First-principles data

titanium monosilicide (Pnma), free-standing [100] nanowire (d = 0.59 nm), modeled as a periodic Ti6Si6 cell of 12 atoms | DFT-r2SCAN | broken-bond fraction of the ideal bulk-truncated structure (bulk bonds ≤ 3.08 Å): 44 % | fraction of undercoordinated atoms in the ideal bulk-cut structure: 100 %